compound	symmetry	case	method	remark	result
ordered Al0.5In1.5SSe2	P1	-	DFT-r2SCAN	-	ε(0) 10.7
TaIn3	I4/mmm	-	DFT-HSE06	-	volume 20.6 A^3/atom
YTi2Ga4	I4/mmm	-	DFT-PBEsol	-	resistivity ρ at 300 K 41.0 μΩ cm
Hf4AgZnN2	P-6m2	-	HISS+SOC	doubtful: the k-mesh, or the interpolation on it, may be too coarse	density of states within about 0.2 eV of the Fermi energy 0.281 states/eV per atom
Ti6Au4InPb	I4/mmm	-	PBEsol+DMFT	-	maximum dynamically screened moment of a d shell in the paramagnetic state 0.466 μ_B; largest equal-time local magnetic moment of any d shell 1.726 μ_B; QP mass enhancement 1.447
NbWB	Cmcm	-	DFT-r2SCAN	doubtful	ħω_p (directional average) 4.450 eV
SrSnWO6	P312	-	DFT-HSE06	-	E_f -2.24 eV per atom
Ra2TlTaO6	Fm-3m	-	DFT-HSE06	-	effective mass of electrons 0.35 m0
Ra4S3O	C2/m	-	PET-MAD-S 1.6+D3(BJ) (machine-learned potential)	-	volume 32.6 A^3/atom
Pb3HgSe2Te2	R-3m	-	DFT-PBEsol	doubtful: the gap is so narrow that the bands may be inverted	effective mass of electrons 0.16 m0
ordered In0.8Al0.2N	Imm2	-	DFT-HSE06	-	effective mass of electrons 0.11 m0
Co2SbAsS2	P21	+1% uniaxial strain along [001]	r2SCAN+rVV10	-	volume 15.4 A^3/atom
TaSb4	C2/c	-	DFT-PBEsol	-	density of states within about 0.2 eV of the Fermi energy 0.461 states/eV per atom
Sn2Ge2SSe3	Pm	+1% biaxial strain in the (001) plane	rVV10	-	wavenumber of the lowest-lying optical phonon at the Brillouin zone centre (negative if imaginary) 26.93 cm-1
Ga3AlN4	Cm	-	MACE-MPA-0 (machine-learned potential)	without LO-TO splitting	highest-frequency Γ mode without LO–TO splitting 486 cm-1
Rb2NaAsBr2Cl4	I4/mmm	-	DFT-PBEsol	-	calculated energy gap 2.77 eV
CsRbHCl	R3m	-	LDA (VWN)	-	calculated smallest direct gap 3.155 eV
Ga2AsN	P-4m2	-	MS-B86bl	-	excess enthalpy over a mechanical mixture of F-43m GaAs and F-43m GaN 330.5 meV atom⁻¹
anti-CdI2-type tantalum hemicarbide	-	-	r2SCAN-L	doubtful	average Fermi velocity 4.347 10⁵ m/s
ordered Sc0.125Ga0.75Al0.125N	P-42m	-	DFT-r2SCAN	-	E_f -0.89 eV per atom
ordered InGaS2.5Se0.5	C2	-3% uniaxial strain along [100]	DFT-HSE06	-	cell parameter a 10.83 angstrom; b lattice parameter 6.538 angstrom; unit-cell parameter c 6.870 angstrom; ρ 4.933 g/cm3; nearest-neighbor distance averaged over all atoms 2.465 angstrom; shortest In–neighbor distance in the first coordination shell 2.506 angstrom
ScIrCoAl	I-4m2	-	DFT-r2SCAN	-	density of states within about 0.4 eV of the Fermi energy 0.267 states/eV per atom
HfGaAl	P4/nmm	-	DFT-r2SCAN	-	cell parameter a 3.865 angstrom; unit-cell parameter c 6.958 angstrom; ρ 8.792 g/cm3; nearest-neighbor distance averaged over all atoms 2.701 angstrom
Rb2Li2SiO4	C2/m	-	DFT-r2SCAN	-	ρ 4.368 g/cm3; nearest-neighbor distance averaged over all atoms 2.022 angstrom; cell parameter a 11.50 angstrom; b lattice parameter 3.098 angstrom; unit-cell parameter c 6.263 angstrom; cell angle beta (conventional cell) 109.3 °
AuRhO2	P63/mmc	-	DFT-r2SCAN	-	calculated energy gap 0.70 eV
V3Zn	P4/mmm	-	PET-OMat-S (machine-learned potential)	without LO-TO splitting	highest-frequency Γ mode without LO–TO splitting 301 cm-1
BeZn3Se2Te2	Pmm2	at 1.5 GPa	DFT-r2SCAN	-	ε(0) 9.5
GaB3As3Sb	P3m1	-	DFT-HSE06	-	calculated energy gap 0.57 eV
ordered AlP0.2As0.8	I-4	-	evGW0@PBEsol	-	calculated smallest direct gap 2.489 eV
LaLuNb2O8	Cm	+1% biaxial strain in the (001) plane	r2SCAN+rVV10	-	strain energy 2.089 meV atom⁻¹; mean in-plane normal stress in the tension-positive convention 2.507 GPa
HfNH	F-43m	-	RPA@r2SCAN	-	E_f -1.21 eV per atom
TaNb2RuN4	Pmm2	-	DFT-r2SCAN	-	calculated energy gap 0.00 eV